LiMnCl3 (R-3), double counting: following, kelvin: 600
functional: PBEsol+DMFT at 600 K
mean persistent Mn moment (DMFT): 4.9 μB

BeMnSiO4 (I-4), double counting: following, kelvin: 600
functional: PBEsol+DMFT at 600 K
mean persistent Mn moment (DMFT): 4.9 μB